First-principles data

H in a dilute Cu–Ti alloy (1000 ppm Ti) subjected to +1.5 GPa at 170 °C by PBE with harmonic transition-state theory and trapping (remark: positive pressure is hydrostatic tension) → log10 of the apparent diffusion coefficient in m²/s -10.45
H in a dilute Rh–Ti alloy (10000 ppm Ti) subjected to +0.75 GPa at 150 °C by PBE with harmonic transition-state theory and trapping (remark: positive pressure is hydrostatic tension) → log10 of the apparent diffusion coefficient in m²/s -12.06, log10 of the permeability P in mol m^-1 s^-1 Pa^-0.5 -14.85